| formula | symmetry | case | theory | remark | isotropic ²⁷Al hyperfine coupling a [MHz] | axial ²⁷Al hyperfine coupling b (A∥ = a + 2b) [MHz] |
|---|---|---|---|---|---|---|
| α-Al₂O₃ | R3̄c, No. 167 | Hᵢ-N(O) associate, charge +1, spin 1/2, about C1 symmetry, nucleus: Al with 5 O at 1.82 to 2.01 Å and 1 N at 2.18 Å, 2.18 Å from the atom with the most spin | PBEsol on HSE06 geometries | the isotropic part lacks core polarization | -10.0 | 1.58 |